hybrid DFT (HSE06) run on InMgAgBr6 (#149) finished: calculated minimum vertical gap between the valence and conduction bands = 3.17 eV
hybrid DFT (HSE06) run on HfZnS3 (#36) finished: calculated minimum vertical gap between the valence and conduction bands = 2.16 eV
r2SCAN+D4 run on NbSBr2 (#5) finished: cell volume per atom = 26.9 Å³ per atom
DFT (r2SCAN) run on Sc3CS2 (#164) finished: electrical resistivity of a square nanowire 8 nm wide at 300 K (r2SCAN) = 43.0 micro-ohm cm, weight resistivity due to phonon scattering (T = 300 K) = 82.7 μΩ cm g/cm³